First-principles data

ordered Ga0.75Al0.25Sb (Pm, #6), substitutional Ge on the Al site (site 1 of 2), 1 in 4 by PBE -> theoretical E_gap (HOMO-LUMO) 0.000 eV
Nb2Cd3P4 (P-43m, #215) by r2SCAN -> lattice constant a 5.839 Å, theoretical density 5.397 g cm⁻³, average nearest-neighbour interatomic distance 2.510 Å, mean interatomic distance between phosphorus and its 5 nearest neighbouring atoms 2.540 Å
CdZn2O3 (P3m1, #156), neutral Cd-site vacancy (site 2 of 2), 36-atom cell by revPBE (remark: doubtful: the moment doesn't fit the electron count, so bands are partly filled on this k-mesh) -> total spin moment per cell 1.777 Bohr magnetons, maximum local spin moment 0.420 Bohr magnetons
lead selenide (PbSe), slab model of the (110) surface, about 9 Å thick, with Sn for the outermost Pb by LAK -> E_vac − E_VBM 5.02 eV
HgTe (I-4m2), (100) surface, 11.8 Å film by r2SCAN+rVV10 -> workfunction 4.56 eV; vs expt.: HgTe (F-43m): work function 5.9 eV
zinc-blende cadmium telluride (F-43m, #216), neutral Cd on the Te site, 32-atom cell by LDA (remark: doubtful: the moment doesn't fit the electron count, so bands are partly filled on this k-mesh) -> theoretical maximum bandgap in the neighbourhood of the Fermi energy 0.913 eV, theoretical E_gap (HOMO-LUMO) 0.000 eV; vs expt.: undoped CdTe (cubic, F-43m): band gap 1.45 eV
ordered CdSe0.2Te0.8(11-20) surface (R3m, #160), 4.6 Å film by r2SCAN (remark: doubtful: it includes the strain energy of another functional's geometry) -> E_surf 0.23 J/m^2
ScSbSe2Te (R3m, #160) by SevenNet-l3i5+D3(BJ) (machine-learned potential) (remark: without LO-TO splitting) -> ω_max(Γ) 238 cm⁻¹